| Compound | Symmetry | System | Method | Remark | Result |
|---|---|---|---|---|---|
| RbAgCdSe2 | I-4m2, tetragonal | - | mBJ | doubtful | hole mass (harmonic mean over directions) 1.643 m_e |
| HgCu2SbSe2S2 | Cm, monoclinic | superlattice with a 2 + 2 repeat | GGA-PBEsol | - | formation energy -0.16 eV per atom |
| NiPtO4 | P-3m1, trigonal | superlattice with a 1 + 1 repeat | PBEsol+DMFT | - | largest lasting moment of a d shell in the paramagnet 0.189 μB; largest instantaneous moment of a d shell 1.236 μB |
| VNiSi | P6_3/mmc, hexagonal | - | r2SCAN meta-GGA | - | density of states within about 0.4 eV of the Fermi level 0.897 states/eV per atom |
| LaTaFeSn2 | Cmme | 1 + 1 superlattice | r2SCAN meta-GGA | - | formation energy -0.19 eV per atom |
| Sr2InSi | Amm2 | - | r²SCAN-L | - | formation energy -0.49 eV per atom |
| Te2Se | - | 2D slab, two monolayers stacked with a 180° twist, tellurium above selenium | HSE06+D3 | doubtful | electron affinity 5.30 eV |
| Cu2C2N2SeS | Pm, monoclinic | superlattice with a 1 + 1 repeat | PET-OMAD-S (machine-learned potential) | - | shear modulus (Hill average) 15.86 GPa; Young's modulus (Hill average) 42.99 GPa; Poisson's ratio (Hill average) 0.355; longitudinal speed of sound in a polycrystal 4.565 km/s; transverse speed of sound in a polycrystal 2.165 km/s; elastic Debye temperature 277.8 K |
| ZnCdTi2O6 | R3, rhombohedral | superlattice with a 1 + 1 repeat | MACE-MPA-0+D3(BJ) (machine-learned potential) | - | shear modulus (Hill average) 62.70 GPa; Young's modulus (Hill average) 166.6 GPa; highest zone-centre vibration of the computed cell 785.7 cm⁻¹; Poisson's ratio (Hill average) 0.328; longitudinal speed of sound in a polycrystal 6.625 km/s; transverse speed of sound in a polycrystal 3.350 km/s |
| RbHSO3 | P-1 | - | HSE06 hybrid DFT | - | density 2.928 g/cm³; mean distance to the nearest neighbour 1.559 Å; lattice constant a 5.096 Å; lattice constant b 5.950 Å; lattice constant c 6.820 Å; mean distance from Rb to its 8 nearest neighbours 3.080 Å |
| chalcopyrite zinc silicon phosphide | I-42d, tetragonal | - | PET-OMAD-S+D3(BJ) (machine-learned potential) | - | volume 18.2 Å³ per atom |
| NbTaCo3Ir | R3m, rhombohedral | - | BEEF-vdW | - | magnetic moment 0.48 μB per atom |
| delafossite AgScO2 | R-3m | - | GGA-PBEsol | - | volume 13.5 Å³ per atom |
| Fe2CoAl2Ga2 | Fmmm, orthorhombic | superlattice with a 1 + 1 repeat | PET-OMat-S (machine-learned potential) | - | formation energy -0.26 eV per atom |
| Fe3Ir4Cu | P4/mmm, tetragonal | - | MACE-MPA-0 (machine-learned potential) | not the ground state | formation energy 0.02 eV per atom |
| BaAuSi | P-6m2 | - | GGA-PBEsol | - | volume 26.2 Å³ per atom |
| LiAuS | Cmcm | - | PET-OMAD-S (machine-learned potential) | - | bulk modulus 27 GPa |
| IrGe | Pnma, orthorhombic | - | r²SCAN+SOC | - | density of states within about 0.4 eV of the Fermi level 0.496 states/eV per atom |
| YPtNiIn | P63mc | - | GGA-PBEsol | - | formation energy -0.71 eV per atom |
| SrY2Se2S2 | P2, monoclinic | superlattice with a 2 + 2 repeat | r²SCANh | - | calculated band gap 2.32 eV |
| TiCrAu10 | Pmmm, orthorhombic | superlattice with a 1 + 1 repeat | MS0 | - | calculated band gap 0.00 eV |
| CrFeIr2 | Pmm2 | 1 + 1 superlattice | SevenNet-0 (machine-learned potential) | - | bulk modulus 305 GPa |
| MgAg2SnTe4 | P-42m, tetragonal | - | r2SCAN meta-GGA | - | density 5.378 g/cm³; mean distance to the nearest neighbour 2.787 Å; lattice constant a 6.415 Å; lattice constant c 6.520 Å; mean distance from Ag to its 4 nearest neighbours 2.781 Å |
| AgAu | Pmma, orthorhombic | superlattice with a 3 + 3 repeat | r2SCAN meta-GGA | - | density 14.50 g/cm³; mean distance to the nearest neighbour 2.870 Å; lattice constant a 4.774 Å; lattice constant b 8.805 Å; lattice constant c 4.984 Å; mean distance from Ag to its 12 nearest neighbours 2.908 Å |